{"formula": "gas-phase reaction ZnMe(NiPr2) → ZnMe(NHiPr) + propene", "xc": "CCSD(T)//PBE0-D3(BJ)", "remark": "not checked against measurements", "ΔH(298 K) of reaction [kJ mol⁻¹]": 78.0}
{"formula": "gas-phase reaction ZnI2 + HF → ZnFI + HI", "xc": "ωB97M-V//PBE0-D3(BJ)", "remark": "not checked against measurements", "ΔH(298 K) of reaction [kJ mol⁻¹]": 79.8, "ΔG_rxn at 298 K and 1 bar [kJ mol⁻¹]": 76, "ΔG_rxn at 500 K and 1 bar [kJ mol⁻¹]": 73, "ΔG_rxn at 700 K and 1 bar [kJ mol⁻¹]": 69}
{"formula": "gas-phase reaction CHCOH → CHCO + H", "xc": "optB88-vdW//PBE0-D3(BJ)", "enthalpy change for the reaction at 298 K [kJ mol⁻¹]": 269.1}
{"formula": "the gas-phase reaction AlH(CH3)2 → AlH(CH2) + CH4", "xc": "rev-vdW-DF2//PBE0-D3(BJ)", "remark": "not checked against measurements", "enthalpy change for the reaction at 298 K [kJ mol⁻¹]": 242.0}
{"formula": "gas-phase reaction Al(iPr)3 + HF → Al(iPr)2F + C3H8", "xc": "ωB97M-V//PBE0-D3(BJ)", "ΔH(298 K) of reaction [kJ mol⁻¹]": -210.1, "ΔG_rxn at 298 K and 1 bar [kJ mol⁻¹]": -217, "ΔG_rxn at 500 K and 1 bar [kJ mol⁻¹]": -224, "ΔG_rxn at 700 K and 1 bar [kJ mol⁻¹]": -229}
{"formula": "gas-phase reaction Mg(thd)2 + HF → MgF(thd) + Hthd", "case": "thd: 2,2,6,6-tetramethyl-3,5-heptanedionato", "xc": "ωB97M(2)//PBE0-D3(BJ)", "remark": "not checked against measurements", "ΔH(298 K) of reaction [kJ mol⁻¹]": 72.9}
{"formula": "gas-phase reaction HF + Si(OH)3(Si(OH)3) → SiH(OH)3 + SiF(OH)3", "case": "second reactant: a molecular model of an oxygen vacancy, which is an Si-Si bond; surface modeled: silica", "xc": "CCSD(T)//ωB97X-D3(BJ)", "remark": "not checked against measurements", "molar reaction enthalpy ΔrH at T = 298 K [kJ mol⁻¹]": -179.9}
{"formula": "gas-phase protolysis Ta((CH3)3CN)(N(CH3)2)3 + HCl → Ta((CH3)3CN)(N(CH3)2)2Cl + HN(CH3)2", "xc": "PW6B95-D3(BJ)//ωB97X-D3(BJ)", "remark": "the same calculation in ωB97M-V missed its lab check on transition metals' reaction enthalpies", "molar reaction enthalpy ΔrH at T = 298 K [kJ mol⁻¹]": -93.9}
{"formula": "gas-phase reaction SiH3Me + HF → SiH2MeF + H2", "xc": "ωB97M-V//PBE0-D3(BJ)", "ΔH(298 K) of reaction [kJ mol⁻¹]": -123.5, "ΔG_rxn at 298 K and 1 bar [kJ mol⁻¹]": -120, "ΔG_rxn at 500 K and 1 bar [kJ mol⁻¹]": -118, "ΔG_rxn at 700 K and 1 bar [kJ mol⁻¹]": -116}
{"formula": "gas-phase reaction cyclo[CH(CH2CH3)CH2CH2CH2CH2CH2] → cyclo[CH2CH2CH2CH2CH2CH] + C2H5", "xc": "RPBE//PBE0-D3(BJ)", "enthalpy change for the reaction at 298 K [kJ mol⁻¹]": 299.9}
{"formula": "the gas-phase reaction HfCp2Cl2 + cyclo[NHSiH2NHSiH2] → Hf(cyclo[NSiH2NHSiH2])CpCl2 + CpH", "case": "second reactant: a molecular model of a silazane ring of two Si; surface modeled: silicon nitride", "xc": "r2SCAN-D4//ωB97X-D3(BJ)", "remark": "not checked against measurements; a structure keeps a stray imaginary mode", "molar reaction enthalpy ΔrH at T = 298 K [kJ mol⁻¹]": 34.7}
{"formula": "the gas-phase reaction cyclo[CH2CH2CH2CH2CH2] → cyclo[CH2CH2CH2CH2CH] + H", "xc": "optB88-vdW//PBE0-D3(BJ)", "enthalpy change for the reaction at 298 K [kJ mol⁻¹]": 390.3}
{"formula": "gas-phase reaction Ir(iPr-amd)(C2H4)2 + H2 → IrH(C2H4)2 + HiPr-amd", "case": "iPr-amd: N,N'-diisopropylacetamidinato", "xc": "PBE0-D3(BJ)", "remark": "not checked against measurements", "ΔH(298 K) of reaction [kJ mol⁻¹]": 100.2, "entropy of reaction at 298 K and 1 bar [J/(mol K)]": 106}
{"formula": "gas-phase reaction Al(dmap)(CH3)2 → Al(dmap) + C2H6", "case": "dmap: 1-dimethylamino-2-propoxide", "xc": "PBE0-D3(BJ)", "remark": "not checked against measurements", "enthalpy change for the reaction at 298 K [kJ mol⁻¹]": 166.3, "entropy of reaction at 298 K and 1 bar [J/(mol K)]": 148}
{"formula": "gas-phase reaction Al(hfac)(CH3)2 → Al(CH3)2 + hfac", "case": "hfac: hexafluoroacetylacetonate", "xc": "ωB97M(2)//PBE0-D3(BJ)", "remark": "not checked against measurements", "enthalpy change for the reaction at 298 K [kJ mol⁻¹]": 585.0}
{"formula": "gas-phase reaction Lu(OtBu)3 → Lu(OH)(OtBu)2 + Me2C=CH2", "xc": "ωB97M-V//PBE0-D3(BJ)", "remark": "not checked against measurements", "ΔH(298 K) of reaction [kJ mol⁻¹]": 65.2, "ΔG_rxn at 298 K and 1 bar [kJ mol⁻¹]": 13, "ΔG_rxn at 500 K and 1 bar [kJ mol⁻¹]": -26, "ΔG_rxn at 700 K and 1 bar [kJ mol⁻¹]": -64}